Computed values

Q: What does transition-state theory on r2SCAN+rVV10 give for the reaction [C6H6N]* + SiH3(NSi2H6) → NSi2H6* + [C6H6N]SiH3 at a full inhibitor layer of aniline (bound by aniline → C6H6N* + ½ H2; 4.5 per nm²) on TiN(100) (clean surface) (1.78 nm² supercell, gas pressure 10 Pa) (remark: not checked against measurements; a higher saddle may lie on the way; from a constrained structure, not a true saddle; its electronic state is in doubt; other bonds change too; the top may be a constrained point on the way into the layer; with estimated vibrations)?
A: The log10(net TOF / s⁻¹) at 150 °C, without competing reactions is -33.7, the log10(net TOF / s⁻¹) at 250 °C, without competing reactions is -27.9 and the log10(net TOF / s⁻¹) at 350 °C, without competing reactions is -24.0.

Task: estimate the transition-state theory on r2SCAN+rVV10 result for the reaction O-H* + Cu(dmap)2 → O-Cu(dmap)* + Hdmap (Cu(dmap)2 = bis(1-dimethylamino-2-propoxo)copper) at a full inhibitor layer of (dimethylamino)trimethylsilane (bound by SiMe3(NMe2) + H* → SiC3H9* + C2H7N; 2.8 per nm²) on amorphous SiO2 with 4.1 OH/nm² (1.45 nm² supercell, gas pressure 10 Pa) (remark: not checked against measurements; crowded by its periodic images; one patch of a glass that a learned potential made; the slab has a lower form; with estimated vibrations).
Answer: log10(net TOF / s⁻¹) at 150 °C, without competing reactions -21.5, log10(net TOF / s⁻¹) at 250 °C, without competing reactions -18.4 and log10(net TOF / s⁻¹) at 350 °C, without competing reactions -16.3

Task: estimate the transition-state theory on ωB97M-V//r2SCAN+rVV10 result for the reaction O-H* + Ru(C6H6)(chd) → O-Ru(C6H6)(chd·H)* (Ru(C6H6)(chd) = (benzene)(1,3-cyclohexadiene)ruthenium) on amorphous Al2O3 with 7.2 OH per nm² (1.11 nm² cell, gas at 10 Pa) (remark: r2SCAN+rVV10 missed its lab check on sticking probabilities; a lower path may exist; one patch of a glass that a learned potential made; other bonds change too; the slab has a lower form).
Answer: log10 of the reverse rate constant in s⁻¹ at 250 °C 3.7

Task: estimate the transition-state theory on HSE06-D3(BJ)//r2SCAN+rVV10 result for the reaction Si-H* + RuCp2 → Si-Ru(C5H5)* + CpH (RuCp2 = bis(cyclopentadienyl)ruthenium) on (0001)-oriented β-Si3N4 surface exposing 6.0 Si-H sites/nm² and 6.0 NH sites/nm² (1.50 nm² supercell, gas pressure 10 Pa) (remark: r2SCAN+rVV10 missed its lab check on sticking probabilities; a lower path may exist).
Answer: log10(net TOF / s⁻¹) at 150 °C, without competing reactions -24.2, log10(net TOF / s⁻¹) at 250 °C, without competing reactions -19.6, log10(net TOF / s⁻¹) at 350 °C, without competing reactions -16.5 and log10(net TOF / s⁻¹) at 450 °C, without competing reactions -14.2

Q: What does transition-state theory on optB88-vdW//r2SCAN+rVV10 give for the reaction HfCl4 → HfCl3* + Cl* at a full inhibitor layer of 1-octanethiol (bound by OctSH → C8H17S* + ½ H2; 6.1 per nm²), less one molecule per cell, on clean W(110) (1.48 nm² supercell, gas pressure 10 Pa) (remark: not checked against measurements; from a constrained structure, not a true saddle; the inhibitors move aside, over an unknown barrier; the product can fall back, so it assumes a further step that takes 1 s; the top may be a constrained point on the way into the layer; with estimated vibrations)?
A: The log10(net TOF / s⁻¹) at 150 °C, without competing reactions is -13.4, the log10(net TOF / s⁻¹) at 250 °C, without competing reactions is -13.5 and the log10(net TOF / s⁻¹) at 350 °C, without competing reactions is -13.6.

Q: What does transition-state theory on r2SCAN+rVV10 give for the reaction O-H* + MoO2Cl2 → O-MoOCl2(OH)* on Si0.5Ge0.5(100) with Si–Ge dimers each carrying OH on the Si and H on the Ge, the OH alternating sides along the row (1.22 nm² supercell, gas pressure 10 Pa) (remark: this method missed its lab check on sticking probabilities; a lower, reacted state exists; one random arrangement of the alloy; with estimated vibrations)?
A: The log10 of the frequency factor for reaction of the adsorbed molecule in s⁻¹ at 250 °C is 12.7 and the lg(k/s⁻¹) for the reaction starting from the adsorbed state, 250 °C is 4.8.

Q: What does transition-state theory on rev-vdW-DF2//r2SCAN+rVV10 give for the reaction Mo(CO)3(cht·H)* + H2 → MoH(CO)3(cht·H)* + H* (with that H on an atom that held the fragment) on amorphous WO3 with 4.1 OH per nm² (a model of tungsten's native oxide), carrying the product of O-H* + Mo(cht)(CO)3 → O-Mo(CO)3(cht·H)* (1.46 nm² supercell, gas pressure 10 Pa) (remark: not checked against measurements; a by-product's leaving isn't counted; a lower path may exist; a product has no bond to the surface, and might desorb; an unconfirmed saddle; one patch of a glass that a learned potential made; other bonds change too; the precursor's own reaction is doubtful; the product can fall back, so it assumes a further step that takes 1 s; with estimated vibrations)?
A: The log10(net TOF / s⁻¹) at 150 °C, without competing reactions is -13.1, the log10(net TOF / s⁻¹) at 250 °C, without competing reactions is -12.8, the log10(net TOF / s⁻¹) at 350 °C, without competing reactions is -12.6 and the log10(net TOF / s⁻¹) at 450 °C, without competing reactions is -12.5.

Task: estimate the r2SCAN+rVV10 result for the reaction HfCp2Cl2 → Hf(C5H5)Cl2* + C5H5* (with further changes of bonds; HfCp2Cl2 = dichlorobis(cyclopentadienyl)hafnium) on disordered RuO2 layer on Ru(0001), with 3.8 OH per nm² (a model of ruthenium's native oxide) (supercell area of 1.57 nm²) (remark: this method missed its lab check on barriers; a lower path may exist; includes a rearrangement of the surface; one patch of a glass that a learned potential made; other bonds change too).
Answer: activation energy Ea referenced to the adsorbed state 1.02 eV

Task: estimate the optB88-vdW//r2SCAN+rVV10 result for the reaction HfCl4 → HfCl3* + Cl* on bare β-Mo2N(001) (supercell area of 1.44 nm²) (remark: r2SCAN+rVV10 missed its lab check on barriers; its electronic state is in doubt; r2SCAN+rVV10's magnetism here may be an artefact; the slab has a lower form).
Answer: activation energy Ea referenced to the adsorbed state 0.84 eV and transition-state energy referenced to the reactants at infinite separation -2.68 eV

Task: estimate the transition-state theory on optB88-vdW//r2SCAN+rVV10 result for the reaction O-H* + Ru(EtCp)2 → O-Ru(EtCp)* + EtCpH (Ru(EtCp)2 = bis(ethylcyclopentadienyl)ruthenium) at a full inhibitor layer of aniline (bound by aniline + OH* → C6H6N* + H2O; 3.3 per nm²) on hydroxylated hexagonal La2O3(0001), with 10.0 OH per nm² (1.20 nm² cell, gas at 10 Pa) (remark: not checked against measurements; from a constrained structure, not a true saddle; the final products' energy is unknown; the slab has a lower form; the surface has many forms, and lower ones may exist; with estimated vibrations).
Answer: log10(net TOF / s⁻¹) at 150 °C, without competing reactions -56.1, log10(net TOF / s⁻¹) at 250 °C, without competing reactions -45.7 and log10(net TOF / s⁻¹) at 350 °C, without competing reactions -38.6

Task: estimate the transition-state theory on rev-vdW-DF2//r2SCAN+rVV10 result for bis(ethylcyclopentadienyl)ruthenium adsorbed on a full inhibitor layer of p-toluidine (bound by toluidine → C7H8N* + ½ H2; 4.0 per nm²) on bare Cu(111) (1.48 nm² cell, gas at 10 Pa) (remark: not checked against measurements; with estimated vibrations).
Answer: log10 of the equilibrium fractional coverage by the intact molecule at 250 °C, ignoring reactions -9.8

Q: What does r2SCAN+rVV10 give for HfCl4 adsorbed on a full inhibitor layer of (dimethylamino)trimethylsilane (bound by SiMe3(NMe2) → SiC3H9* + C2H6N*; 1.1 per nm²) on Mo(110), with half a layer of O in threefold hollows (2×1) (1.82 nm² cell)?
A: The minimum interatomic distance between Cl of the adsorbed molecule and Mo of the substrate surface is 2.59 Å, the minimum interatomic distance between Hf of the adsorbed molecule and O of the substrate surface is 2.05 Å, the vertical position of the precursor's Hf atom relative to the topmost non-hydrogen atom of the unperturbed layer, positive above is -0.5 Å and the Bader charge of the adsorbate is -0.05 e.

Q: What does transition-state theory on r2SCAN+rVV10 give for the reaction MoCl5 → MoCl4* + Cl* on clean Ru(10-10) (0.92 nm² supercell, gas pressure 10 Pa) (remark: this method missed its lab check on sticking probabilities; r2SCAN+rVV10's magnetism here may be an artefact)?
A: The activation energy of the reaction from the adsorbed state, from the local Arrhenius slope at 250 °C is 0.22 eV, the log10 of the frequency factor for reaction of the adsorbed molecule in s⁻¹ at 250 °C is 12.9, the lg(k/s⁻¹) for the reaction starting from the adsorbed state, 250 °C is 10.8, the log10 of the reverse rate constant in s⁻¹ at 250 °C is 3.2 and the log10 of the reaction probability per surface collision at 250 °C is 0.0.

Task: estimate the transition-state theory on rev-vdW-DF2//r2SCAN+rVV10 result for the reaction O-H* + Hf(NEtMe)4 → O-Hf(NEtMe)3* + HNEtMe (Hf(NEtMe)4 = tetrakis(ethylmethylamido)hafnium) at a full inhibitor layer of bis(dimethylamino)dimethylsilane (bound by SiMe2(NMe2)2 + H* → SiC4H12N* + C2H7N; 1.7 per nm²) on amorphous HfO2 with 6.7 OH/nm² (1.19 nm² supercell, gas pressure 10 Pa) (remark: not checked against measurements; a surface atom is drawn up, over an unknown barrier; an unconfirmed saddle; one patch of a glass that a learned potential made; with estimated vibrations).
Answer: log10(net TOF / s⁻¹) at 150 °C, without competing reactions -18.1, log10(net TOF / s⁻¹) at 250 °C, without competing reactions -15.7 and log10(net TOF / s⁻¹) at 350 °C, without competing reactions -14.1

Task: estimate the r2SCAN+rVV10 result for the reaction [C4H9O3P]* + HfCl4 → Cl* + [C4H9O3P]HfCl3* at a full inhibitor layer of butylphosphonic acid (bound by BuPO3H2 → PC4H10O3* + H*; 2.8 per nm²), less one molecule per cell, on Co native oxide surface model: wurtzite CoO(0001), 5.7 OH/nm², all bridging (supercell area of 1.40 nm²) (remark: not checked against measurements).
Answer: E(adsorbed products) − E(separated reactants) -2.27 eV

Q: What does transition-state theory on rev-vdW-DF2//r2SCAN+rVV10 give for the reaction O-H* + HfCl4 → O-HfCl3* + HCl at a full inhibitor layer of (dimethylamino)trimethylsilane (bound by SiMe3(NMe2) + H* → SiC3H9* + C2H7N; 2.3 per nm²) on hydroxylated rutile SnO2(110) with terminal and bridging OH at 4.7 and 4.7 per nm² respectively (1.29 nm² supercell, gas pressure 10 Pa) (remark: not checked against measurements; from a constrained structure, not a true saddle; sensitive to the slab's thickness; with estimated vibrations)?
A: The log10(net TOF / s⁻¹) at 150 °C, without competing reactions is -21.6, the log10(net TOF / s⁻¹) at 250 °C, without competing reactions is -17.7 and the log10(net TOF / s⁻¹) at 350 °C, without competing reactions is -15.0.

Q: What does HSE06-D3(BJ)//r2SCAN+rVV10 give for the reaction Ru(EtCp)2 → C14H17Ru* + H* (by C-H scission; Ru(EtCp)2 = bis(ethylcyclopentadienyl)ruthenium) at a full inhibitor layer of aniline (bound by aniline + OH* → C6H6N* + H2O; 2.7 per nm²) on amorphous MoO3, OH coverage 4.1 nm⁻² (native MoOx model) (supercell area of 1.46 nm²) (remark: not checked against measurements; from a constrained structure, not a true saddle; one patch of a glass that a learned potential made)?
A: The transition-state energy referenced to the reactants at infinite separation is 0.54 eV, the activation energy Ea referenced to the adsorbed state is 1.58 eV and the inhibitor-induced shift in transition-state energy (inhibited minus uninhibited surface, each at its best site) is 0.54 eV.

Task: estimate the transition-state theory on rev-vdW-DF2//r2SCAN+rVV10 result for the reaction MoCl5 → MoCl4* + Cl* at a full inhibitor layer of trimethoxy(propyl)silane (bound by Si(nPr)(OMe)3 + H* → SiC5H13O2* + CH4O; 2.3 per nm²), less one molecule per cell, on hydroxylated monoclinic ZrO2(-111) with 4.5 bridging OH nm⁻² (1.33 nm² supercell, gas pressure 10 Pa) (remark: not checked against measurements; from a constrained structure, not a true saddle; in the adsorbed product the ligand only bridges to the surface; no saddle was found; other bonds change too; with estimated vibrations).
Answer: log10(net TOF / s⁻¹) at 250 °C, without competing reactions 4.1, log10(net TOF / s⁻¹) at 400 °C, without competing reactions 4.1 and log10(net TOF / s⁻¹) at 550 °C, without competing reactions 2.2

Task: estimate the transition-state theory on optB88-vdW//r2SCAN+rVV10 result for MoCl5 adsorbed on a full inhibitor layer of bis(dimethylamino)dimethylsilane (bound by SiMe2(NMe2)2 → SiC4H12N* + C2H6N*; 1.3 per nm²) on bare cubic-phase TaN(100) with a distortion (1.54 nm² supercell, gas pressure 10 Pa) (remark: not checked against measurements; its electronic state is in doubt; the ideal slab's distortion is peculiar to this cell; with estimated vibrations).
Answer: log10 of the equilibrium fractional coverage by the intact molecule at 400 °C, ignoring reactions 0.0